Calculated properties

| Formula | Space group | Case | Theory | Number of unpaired electrons per defect of charge +1 | Number of unpaired electrons per defect of charge 0 |
|---|---|---|---|---|---|
| cubic ordered In0.25Al0.75As | P-43m, #215 | La replacing In, an ordered alloy | DFT-r2SCAN | 1 | 0.0 |